DFT results

Crystal & Symmetry & Theory & Remark & Result \\
\hline
hexagonal BaSrPH & P63mc & LDA+SOC & doubtful: it includes the strain energy of another functional's geometry & E_f -0.89 eV per atom \\
Pd2AlGa & P4/mmm & DFT-HSE06 & - & bulk modulus 162 GPa \\